{"formula": "a Ge dangling bond (backed by two Si and one Ge) near the interface of SiO2 on relaxed Si0.75Ge0.25(001)", "case": "1.4 Å into the Si0.75Ge0.25 from interface 1", "xc": "hybrid DFT (HSE06)", "remark": "one site in one model", "net spin moment (charge state -1) [μB]": 0.00, "length of the Ge atom's shortest bond, to Si (charge state -1) [Å]": 2.396, "intrinsic atomic orbital (IAO) charge of the Ge atom (charge state -1) [e]": -0.24}
{"formula": "one P atom on free-standing monolayer h-BN with a divacancy", "case": "at its landing site", "xc": "r2SCAN+rVV10", "remark": "bonds of the sheet break open", "net spin moment [μB]": 1}